First-principles data

Q: What does r2SCAN give for a Ga atom (bonded to 4 O at 1.82 to 1.88 Å) in amorphous InGaZnO_x (In/Ga/Zn molar ratio 2/2/1) (pristine, quenched model 1) (remark: such values missed their lab check; a learned potential made the glass)?
A: The ⁷¹Ga quadrupole coupling constant (C_Q) is 12.9 MHz and the EFG tensor asymmetry is 0.82.

Task: estimate the r2SCAN with semicore states result for a Ga atom (bonded to 4 O at 1.80 to 1.88 Å) in amorphous phase of InGaZnO4 (3 K/ps quench) (pristine, quenched model 2) (remark: such values missed their lab check; a learned potential made the glass).
Answer: ⁷¹Ga quadrupole coupling constant (C_Q) -15.6 MHz